First-principles data

DFT (r2SCAN) run on H interstitial in low-density amorphous InGaZnO₄ (5.24 g/cm³), charge -1, as a hydroxyl whose O is bonded to Ga at 1.85 Å, Zn at 2.04 Å, with the next O 1.81 Å from H (remark: a learned potential made the glass; this method's wavenumbers just missed their lab check) finished: ω(O-H), harmonic stretch = 3358 cm⁻¹, R_O-H = 0.984 Å, Bader net charge on hydrogen = 0.62 e